compound & space group & system & functional & remark & result & measured \\
\hline
I$_{3}$K$_{2}$Rb & Immm & - & HSE & - & calculated E$_{g}$^dir 4.835 eV; hole effective mass (harmonic mean over directions) 1.143 m_0 & - \\
Co$_{4}$FeIr (110) surface & Pmmm & 8.2 Å thin film & r²SCAN & not the ground state & electron work function 5.18 eV & - \\
ε-Al$_{8}$Fe$_{5}$ & - & - & PBEsol+DMFT & - & largest long-lived d-shell local moment in the paramagnetic state 1.314 μB; largest instantaneous d-shell magnetic moment 2.055 μB & - \\
GaRh$_{5}$Y$_{6}$ (001) surface & Immm & 21.7 Å thin film & vdW-DF-C09 & doubtful: it includes the strain energy of another functional's geometry & surface energy σ 1.61 J m⁻² & - \\
CsZnBr$_3$ & C2/m, monoclinic & (110) face, 7.7 Å thick & r²SCAN & - & E$_{vac}$ − E$_{VBM}$ 6.60 eV & - \\
Cu$_{4}$La$_{3}$Ru$_{2}$ (001) surface & C2/m & 8.0 Å thin film & optB88-vdW & - & electronic density of states near the Fermi level (within about 0.2 eV) 0.510 states/eV per atom & - \\
γ2-Al$_{8}$Mn$_{5}$ & R3m & - & GGA-PBEsol & - & electronic density of states near the Fermi level (within about 0.4 eV) 0.689 states/eV per atom & - \\
LiMgPtSb & F$\bar{4}$3m & - & r²SCAN & - & a-axis lattice constant 6.480 Å; ρ 8.497 g/cc; avg. NN distance r$_{NN}$ 2.806 Å; shortest interatomic distance d$_{min}$ 2.806 Å & a = 6.308 Å (filled zincblende type) \\